tetragonal NaAgGa2Se4 [I-4, No. 82] by WC (remark: doubtful: it includes the strain energy of another functional's geometry) → E_f -0.59 eV/atom
rhombohedral Pt6Al3In5Si [R3, No. 146] by MACE-MPA-0 (machine-learned potential) → E_f -0.57 eV/atom
Sc4AlN3 [P63/mmc] by r2SCAN meta-GGA → E_f -1.75 eV/atom
monoclinic Sn2Ge2SeS5 [P21, No. 4] by r2SCAN+rVV10 → E_f -0.48 eV/atom
Pb4Sn4Se2Te3S3 [Pm] by vdW-DF3-opt2 (remark: doubtful: it includes the strain energy of another functional's geometry) → E_f -0.44 eV/atom
trigonal Sb2Te3 [P-3m1, No. 164] by PET-OMAD-S+D3(BJ) (machine-learned potential) → E_f -0.10 eV/atom; vs experimental value: Sb2Te3 (rhombohedral, R-3m): formation enthalpy -56.5 kJ/mol, or -0.117 eV/atom (298 K)
Ba3In2As3P [Cm] by SG4 (remark: doubtful: it includes the strain energy of another functional's geometry) → E_f -0.77 eV/atom
In6Sn [R-3] by HSE06 hybrid DFT (remark: doubtful: it includes the strain energy of another functional's geometry) → E_f 0.04 eV/atom
Sr2OsRhO6 [R-3] by WC (remark: doubtful: it includes the strain energy of another functional's geometry) → E_f -1.79 eV/atom
orthorhombic W3TaMo2Al2 [Pmm2, No. 25] by DFT (PBEsol) → E_f -0.16 eV/atom
monoclinic Ti3Rh2Pt2 [C2/m, No. 12] by PET-OMat-S (machine-learned potential) → E_f -0.83 eV/atom
ZrPtAl [P-62m] by DFT (PBEsol) → E_f -1.06 eV/atom
Cd2Hg4S3Se3 [Cm] by AM05 → E_f -0.38 eV/atom
tetragonal Hf2CoGe2 [P4/mbm, No. 127] by r2SCAN meta-GGA → E_f -0.55 eV/atom
tetragonal SrCuAsF [P4/nmm, No. 129] by r2SCAN meta-GGA → E_f -1.96 eV/atom
monoclinic CaMnF6 [C2/m, No. 12] by r2SCAN meta-GGA → E_f -3.29 eV/atom
tetragonal Sr4CaTe5 [I4/mmm, No. 139] by MACE-MPA-0 (machine-learned potential) → E_f -1.74 eV/atom
Zr3AlN [Cmcm] by HSE06 hybrid DFT → E_f -1.09 eV/atom
trigonal MgCd3Cu6Si2 [P3m1, No. 156] by DFT (PBEsol) → E_f -0.11 eV/atom
YScRuAg [P4mm] by optB88-vdW (remark: doubtful: it includes the strain energy of another functional's geometry) → E_f -0.52 eV/atom
tetragonal Ta6CrRu [I4/mmm, No. 139] by MS-PBEl (remark: doubtful: it includes the strain energy of another functional's geometry) → E_f -0.14 eV/atom
monoclinic Cu4Zn2SnGeSeS3Te4 [Cm, No. 8] by r2SCAN meta-GGA → E_f -0.34 eV/atom
tetragonal CoSn2 [I4/mcm, No. 140] by r2SCAN meta-GGA → E_f 0.11 eV/atom
cubic Ti12Zn2AlGa [Fm-3, No. 202] by r2SCAN meta-GGA → E_f -0.21 eV/atom